Simulation summary

GeRuSiO6 (space group P2_1, No. 4) was studied in r2SCAN, where its net magnetic moment μ equals 0.01 μB/atom. Within r2SCAN+rVV10, Ga5BiP4 (space group P3m1) is found to have a net magnetic moment μ of 0.00 μB/atom. Within r2SCAN+rVV10, Bi5Ni2ScY2 (space group P3m1, No. 156) (remark: the magnetic order is undecided) is found to have a net magnetic moment μ of 0.01 μB/atom. Ga2Zn2O5 (space group P6_3/mmc, No. 194) was studied in r2SCAN, where its net magnetic moment μ equals 0.00 μB/atom. Fe3CrAs3 (space group C2/m, No. 12) was studied in r2SCAN+rVV10, where its net magnetic moment μ equals 1.56 μB/atom. In2CrTe6 (space group P-3m1) was studied in r2SCAN+rVV10, where its net magnetic moment μ equals 0.39 μB/atom. BaSbSeS2 (space group P2_1/c, No. 14) was studied in vdW-DF-cx, where its net magnetic moment μ equals 0.00 μB/atom. SrW5Ge3 (space group Cmcm) was studied in r2SCAN, where its net magnetic moment μ equals 0.00 μB/atom. Fe4MnN5 (space group Imm2, No. 44) was studied in r2SCAN, where its net magnetic moment μ equals 0.00 μB/atom. PdLi22Te12 (space group P-4m2, No. 115) was studied in r2SCAN, where its net magnetic moment μ equals 0.00 μB/atom. Within r2SCAN+rVV10, As2TeSeS (space group Cc, No. 9) is found to have a net magnetic moment μ of 0.00 μB/atom. NiOsO4H (space group Pm, No. 6) was studied in r2SCAN+U, where its net magnetic moment μ equals 0.12 μB/atom.